First-principles data

| Compound | Method | Remark | Shortest distance to an Cu atom at the transition state of the lowest-barrier hop [Å] | Elevation above the unadsorbed surface's outermost atom at the activated state of the easiest hop [Å] | Bader charge at the saddle point of the lowest-barrier hop [e] | abs(m_s) of the adatom from Hirshfeld partitioning, saddle point of the lowest-barrier hop [μB] |
|---|---|---|---|---|---|---|
| isolated Co adatom on Cu(100) with 25% Cr in the top layer | DFT-PBEsol | the added element's arrangement is assumed | 2.24 | 1.49 | 0.00 | 1.92 |